Computed values

Within RPBE, Ni5Sc (P6/mmm, No. 191) is found to have a density of states within about 0.2 eV of the Fermi level of 0.969 states/eV per atom, a spin polarisation near the Fermi level of -40.06 % and a largest spin moment on one atom of 0.413 μB.

ZnHgSSe (R3m, No. 160) (at p = 1 GPa) was studied in PBE, where its volume equals 25 Å³ per atom.

Experimentally, Rb2S (Fm-3m) has a = 7.64 Å (CaF2 type (C1)) and a density of 2.91 g/cm³ (293 K). antifluorite Rb2S was studied in PBEsol, where its lattice constant a equals 7.680 Å, its density equals 2.976 g/cm³ and its mean distance to the nearest neighbour equals 3.326 Å.

Within HSE06, CdSiN2 (R3m, No. 160) (in the ZnSiN2 lattice) is found to have a calculated band gap of 1.3 eV.

Within r2SCAN, Ba2TiSnO6 (P4/mmm) (remark: doubtful) is found to have an electron effective mass of 0.73 electron masses.

Within PBE, MoWSiN (Pmm2, No. 25) is found to have a lowest optical phonon at the zone centre (negative if imaginary) of 128.8 cm⁻¹.

Al2CoIr (P4/mmm, No. 123) was studied in PET-OMat-S (machine-learned potential), where its volume equals 13 Å³ per atom.

CaSrF4 (R-3m, No. 166) was studied in PET-MAD-S 1.6+D3(BJ) (machine-learned potential), where its volume equals 15 Å³ per atom.

Within MACE-MPA-0 (machine-learned potential), Y2MgTe4 (P-6m2, No. 187) (ε_biax = +1% in the (0001) plane) is found to have an energy relative to the unstrained cell of 1.490 meV/atom and a mean in-plane stress, positive in tension of 0.581 GPa.

Within PBEsol, InAgB2C2 (P-3m1, No. 164) (at p = 3 GPa) is found to have a volume of 11 Å³ per atom.

Within PET-OMAD-S (machine-learned potential), In2B3N5 (Imm2) is found to have a volume of 9 Å³ per atom.

SnSi5C4Ge2 (P3m1, No. 156) (ε_[1-100] = -1.2%, uniaxial) was studied in PBE, where its density of states within about 0.4 eV of the Fermi level equals 0.174 states/eV per atom and its uniaxial stress, positive in tension equals -1.637 GPa.